First-principles data

Formula & Space group & System & Theory & Result \\
\hline
rhombohedral CsIO3 (cesium iodate) & R3m & - & r2SCAN with spin-orbit coupling & r²SCAN conduction-band-edge Rashba constant 0.59 eV Å; valley splitting energy at the top of the valence band with the r2SCAN meta-GGA 0.000 meV \\
α-formamidinium tin iodide & Amm2 & - & G0W0 from HSE06 & minimum direct G0W0 band gap (HSE06 starting point) 1.64 eV; minimum direct gap minus fundamental gap (G0W0 on HSE06) 0.00 eV \\
hexagonal Ti6BeGa2 & P-62m & - & DFT-r2SCAN & calculated E_g 0.00 eV \\
trigonal Tl4MnS3 & P3m1 & - & DFT-r2SCAN & calculated density 7.08 g cm⁻³; formation energy ΔE_cp relative to the most competing phases 80 meV atom⁻¹; cohesive energy (E_coh) 3.08 eV/atom \\
tetragonal Ba2Cu8S7 & I-4m2 & - & DFT-r2SCAN & magnetization M 0.00 μB/atom \\
orthorhombic Na2CoS2 & Ibam & - & DFT-PBE & largest local moment 1.77 μ_B; J_s 0.00 T; energy advantage of parallel spin alignment over the best alternative arrangement -70 meV per magnetic atom \\
filled skutterudite ThFe4P12 & - & - & DFT-r2SCAN & calculated density 5.83 g cm⁻³; formation energy ΔE_cp relative to the most competing phases -38 meV atom⁻¹; cohesive energy (E_coh) 4.44 eV/atom \\
orthorhombic LiCrSe2 & Pnma & - & DFT-r2SCAN & calculated density 4.98 g cm⁻³; cohesive energy (E_coh) 3.61 eV/atom \\
orthorhombic WSe2 (tungsten diselenide) & Pnma & - & DFT-PBE & magnetization M 0.00 μB/atom \\
monoclinic Te2Cl (ditellurium chloride) & C2/m & - & HSEsol & calculated E_g 0.75 eV \\
hexagonal Be7Se4S3 & P6_3 & - & HSEsol & formation energy per atom -1.06 eV/atom \\
orthorhombic Sr5PtHg2 & Fmmm & - & DFT-r2SCAN & V/N 34.8 Å³ per atom \\
orthorhombic TlNbSe3 & Cmc2_1 & - & DFT-r2SCAN & V/N 27.7 Å³ per atom \\
hexagonal CaY2Be3Si3 & P-62m & - & DFT-r2SCAN & calculated density 3.37 g cm⁻³; formation energy ΔE_cp relative to the most competing phases 23 meV atom⁻¹; cohesive energy (E_coh) 4.56 eV/atom; total DOS at the Fermi energy 0.35 per eV per atom \\
Cs2CoPdF6 & I4/mmm & transition: Curie & PBE+U linear response & Weiss constant θ from linear-response J_ij -430 K; linear-response magnon bandwidth W 129 meV; D_sw (linear response) 1461 meV Å² \\
hexagonal Sc3NiPt2Al3 & P-62m & - & DFT-r2SCAN & formation energy per atom -1.03 eV/atom \\
hexagonal Ac3HfAs5 & P-62m & - & DFT-r2SCAN & V/N 26.6 Å³ per atom \\
rutile-type iron dioxide & - & - & DFT-r2SCAN & formation energy per atom -1.41 eV/atom \\
ScWCo2B2 & Pmn21 & - & DFT-r2SCAN & calculated density 9.50 g cm⁻³; formation energy ΔE_cp relative to the most competing phases 133 meV atom⁻¹; cohesive energy (E_coh) 5.98 eV/atom; total DOS at the Fermi energy 0.56 per eV per atom \\
tetragonal CaOs2As2 & I4/mmm & - & r2SCAN+rVV10 & calculated density 10.50 g cm⁻³; formation energy ΔE_cp relative to the most competing phases 248 meV atom⁻¹; cohesive energy (E_coh) 5.46 eV/atom; total DOS at the Fermi energy 0.28 per eV per atom \\
ThTi2N4 & C2/c & - & DFT-r2SCAN & calculated density 7.02 g cm⁻³; formation energy ΔE_cp relative to the most competing phases 35 meV atom⁻¹; cohesive energy (E_coh) 6.64 eV/atom \\
Mo3As2O12 & P31m & - & DFT-PBE & magnetization M 0.00 μB/atom \\
tetragonal KCuMoS4 & I-4 & - & DD-r2SCANH with spin-orbit coupling & DD-r2SCANH minimum direct gap minus fundamental gap 0.55 eV \\
Ca5Sb2Te3Cl10 & P-3m1 & - & r2SCAN+rVV10 & formation energy per atom -2.11 eV/atom \\